formula; symmetry; theory; magnetization M [μ_B/atom]
Ba₂FeWO₆; R3̄m; r2SCAN+U; 0.0